compound & symmetry & case & theory & remark & harmonic frequency ω [cm-1] \\
\hline
(101) surface of α-cristobalite SiO$_2$ with 4.9 Q³ silanols/nm² & - & band of the Si-O stretch of OH bonded to Si (one mode per cell) at the reacting site after the step O-SiMe3* + MgCp2 → O-Mg(C5H5)* + Si(C5H5)Me3 (earlier: SiMe3(NMe2) binds at O-H and loses NMe2 as HNMe2), lateral cell size 1.6 nm² & GGA-PBEsol & such values missed their lab check in r2SCAN+rVV10; the product may have lower forms & 903 \\
amorphous Si3N4 with 4.3 NH2 and 4.3 NH per nm² & - & band of the antisymmetric N-H stretch of weakly hydrogen-bonded NH2 bonded to Si (one mode per cell) at the reacting site after the step N-H* + HfCl4 → N-HfCl3* + HCl, 1.2 nm² cell & rev-vdW-DF2 & such values missed their lab check in r2SCAN+rVV10; one small patch, and a learned potential made the glass; the product may have lower forms & 3462 \\
clean Mo(110) & - & band of the symmetric Mo-C stretch of C bonded to three Mo, O and Ru (mixed with the skeletal bend at C bonded to three Mo, O and Ru; symmetric Ru-C stretch of C bonded to three Mo, O and Ru; the higher in wavenumber of 2 such; one mode per cell) at the reacting site after the step Ru(dmbd)(CO)3 → Ru(dmbd)(CO)2* + CO* (dmbd = 2,3-dimethylbutadiene), lateral cell size 1.1 nm² & GGA-PBEsol & such values missed their lab check in r2SCAN+rVV10; the product may have lower forms & 611 \\
o-hafnium dioxide & Pca2$_1$ & (N$_\text{O}$–Zr$_\text{Hf}$) defect complex, charge +3, at a 3-fold site of O, C1 symmetry, local vibrational mode: the highest of 2, mainly a stretch of O-N & PBEsol at r2SCAN's lattice & its lab check passed, but had no case like this & 935 \\
a-InGaZnO$_4$ with 6.9 surface OH sites per nm² & - & band of the bend of OH bonded to two Zn (mixed with the bend of OH bonded to Ga and In; the lower in wavenumber of 2 such; one mode per cell) at the reacting site after the step O-SiH3* + H2O → O-SiH2(OH)* + H2 (earlier: SiH3(NiPr2) binds at O-H and loses NiPr2 as HNiPr2), lateral cell size 1.2 nm² & rev-vdW-DF2 & such values missed their lab check in r2SCAN+rVV10; one small patch, and a learned potential made the glass; the product may have lower forms & 679 \\
Ru(0001) + 1/4 ML O (hcp hollows, 2×2) & - & band of the Ru-C stretch of CH3 bonded to Ru (one mode per cell) at the reacting site after the step Pt(MeCp)Me3 → Pt(MeCp)Me2* + Me*, lateral cell size 1.0 nm² & GGA-PBEsol & such values missed their lab check in r2SCAN+rVV10; the product may have lower forms & 482 \\
(2×1)-reconstructed Si(100) surface with each dimer atom capped by a single H & - & band of the bend of CH bonded to two C (the 6th highest in wavenumber of 9 such; one mode per cell) at the reacting site after the step Si-H* + SiPh(OMe)3 → Si-SiPh(OMe)2* + MeOH, lateral cell size 1.2 nm² & GGA-PBEsol & the product may have lower forms & 904 \\